Calculations on Ag3Cu3Sn2 (space group Pmm2) with MS2 (remark: doubtful: it includes the strain energy of another functional's geometry) yield an enthalpy of formation of 0.01 eV/atom.